Computed values

According to rVV10, BiI3-type FeCl3 (remark: not the ground state) has a magnetic moment per atom of 1.25 μB/atom.